Q: What does PET-OMat-S (machine-learned potential) give for Hf3Zr2C4N (Cm) (biaxially strained by -2% in the (100) plane)?
A: The strain energy per atom is 16.30 meV/atom and the avg. in-plane stress (+ = tension) is -10.79 GPa.